compound, symmetry, case, theory, result
rock-salt CdS, Fm-3m, "temperature: 600, bands: hse06, doping: 21", "Boltzmann transport at a constant relaxation time (r2SCAN's bands fitted to HSE06's, with spin-orbit coupling)", "maximum n-type power factor at 600 K (τ = 10 fs) 17.8 μW/(cm K²); maximum n-type power factor along the best axis at 600 K (τ = 10 fs) 17.8 μW/(cm K²); peak σS² along the most favorable axis relative to σS² along the least favorable axis at equal n-type doping (600 K) 1.0; p-type Seebeck coefficient S (CRTA, p = 10²¹ cm⁻³, T = 600 K) 205 uV/K; m*_cond (p = 10²¹ cm⁻³, T = 600 K) 0.52 m₀; Nv*K* (p = 10²¹ cm⁻³, T = 600 K) 29.9"
Föppl-structure Li2O2, -, -, "Boltzmann transport at a constant relaxation time (r2SCAN's bands fitted to HSE06's, with spin-orbit coupling)", "maximum n-type power factor at 600 K (τ = 10 fs) 20.8 μW/(cm K²); maximum n-type power factor along the best axis at 600 K (τ = 10 fs) 49.3 μW/(cm K²); p-type PF_max (600 K, τ = 10 fs) 52.8 μW/(cm K²); p-type PF_max (best axis, 600 K, τ = 10 fs) 54.0 μW/(cm K²); inertial (conductivity) effective mass at 10²¹ electrons/cm³ and 600 K 1.02 m₀; Seebeck coefficient at 600 K and an electron concentration of 10²¹ cm⁻³ in the constant relaxation time approximation -83 uV/K"